Calculated properties

Si(111) slab with a single H atom adsorbed on every top-layer atom, those unreacted Si-H bonds that were held in place (5 per cell) around the step Si-H* + MoO2Cl2 → Si-MoO2Cl* + HCl, in-plane cell area of 1.2 nm²
functional: finite-field PBEsol
remark: not checked against measurements; the product may have lower forms; each bond is taken as a local mode
total infrared stretching intensity after the reaction step, polarised perpendicular to the surface: 25 km/mol

hydroxylated (101) face of α-cristobalite SiO<sub>2</sub> with 4.9 OH nm⁻² present as single silanols, those unreacted O-H bonds that were held in place (2 per cell) around the step Ge-O-H* + HfCl4 → Ge-O-HfCl3* + HCl (earlier: GeCl4 binds at O-H and loses Cl as HCl, then H2O replaces the grafted group's Cl with OH, releasing HCl (three times)), in-plane cell area of 1.6 nm²
functional: finite-field PBEsol
remark: not checked against measurements; the product may have lower forms; each bond is taken as a local mode
total infrared stretching intensity after the reaction step, polarised perpendicular to the surface: 15 km/mol

β-Si<sub>3</sub>N<sub>4</sub>(0001) covered with NH<sub>2</sub> (6.0 nm⁻²) and NH (6.0 nm⁻²), those unreacted N-H bonds that were held in place (17 per cell) around the step N-H* + N-HfCl3* → (N)2HfCl2* + HCl (earlier: HfCl4 binds at N-H and loses Cl as HCl), in-plane cell area of 1.5 nm²
functional: finite-field PBEsol
remark: not checked against measurements; another conformer than in r2SCAN+rVV10; the product may have lower forms; each bond is taken as a local mode
total infrared stretching intensity after the reaction step, polarised perpendicular to the surface: 133 km/mol